DFT results

r²SCAN, from the optical spectrum run on Cd2AuNbF6 (P-31m) finished: Drude plasma energy ħω_p = 4.86 eV
r²SCAN, from the optical spectrum run on LiMgIn (Pnma) finished: Drude plasma energy ħω_p = 4.12 eV
r²SCAN, from the optical spectrum run on K2MgPd2 (P4/nmm) finished: Drude plasma energy ħω_p = 3.40 eV
PBEsol, from the optical spectrum run on LiInGa (Pmma), wavelength: 250, thickness: 10 finished: Drude plasma energy ħω_p = 5.33 eV
r²SCAN, from the optical spectrum run on SrRh4Ga6 (P-6m2) finished: Drude plasma energy ħω_p = 4.18 eV
r²SCAN, from the optical spectrum run on Y4NiCu3Si4 (P6_3/mmc) finished: Drude plasma energy ħω_p = 2.82 eV
r²SCAN, from the optical spectrum run on SrInAl (Pnma) finished: Drude plasma energy ħω_p = 2.57 eV
r²SCAN+rVV10, from the optical spectrum run on SrTlIn2 (P4/mmm) finished: Drude plasma energy ħω_p = 7.35 eV
r²SCAN, from the optical spectrum run on testibiopalladite (PdSbTe) finished: Drude plasma energy ħω_p = 3.70 eV
r²SCAN, from the optical spectrum run on SrCaGa2Si2 (P-6m2) finished: Drude plasma energy ħω_p = 3.61 eV
PBE, from the optical spectrum run on Li2Mg2In (R-3m), wavelength: 250, thickness: 10 finished: Drude plasma energy ħω_p = 5.13 eV
r²SCAN, from the optical spectrum run on ZrWRe2 (Fm-3m) finished: Drude plasma energy ħω_p = 3.61 eV
r²SCAN, from the optical spectrum run on Nb3N4 (P6_3/m) finished: Drude plasma energy ħω_p = 2.37 eV
r²SCAN, from the optical spectrum run on Li3Mg4Ge4 (P-43m) finished: Drude plasma energy ħω_p = 3.90 eV
r²SCAN+rVV10, from the optical spectrum run on BaCd2Ge2 (I4/mmm) finished: Drude plasma energy ħω_p = 3.26 eV
r²SCAN+rVV10, from the optical spectrum run on YPoSe (Immm) finished: Drude plasma energy ħω_p = 4.35 eV
r²SCAN, from the optical spectrum run on MgHgCd (I4mm) finished: Drude plasma energy ħω_p = 8.33 eV
r²SCAN, from the optical spectrum run on LuSc2Te3 (P6_3/mmc) finished: Drude plasma energy ħω_p = 3.28 eV
r²SCAN, from the optical spectrum run on SrPd3Ga2 (P6/mmm) finished: Drude plasma energy ħω_p = 4.99 eV
PBE, from the optical spectrum run on CsPt2Bi2 (I4/mmm), wavelength: 1550, thickness: 10 finished: Drude plasma energy ħω_p = 4.00 eV
r²SCAN, from the optical spectrum run on Na3Hg (Fm-3m) finished: Drude plasma energy ħω_p = 5.28 eV
r²SCAN, from the optical spectrum run on LuNi2Si2 (I4/mmm) finished: Drude plasma energy ħω_p = 5.22 eV
r²SCAN, from the optical spectrum run on CaGaSi (P63/mmc) finished: Drude plasma energy ħω_p = 4.47 eV
r²SCAN, from the optical spectrum run on Li4Mg2Pd3Si3 (P3m1) finished: Drude plasma energy ħω_p = 6.40 eV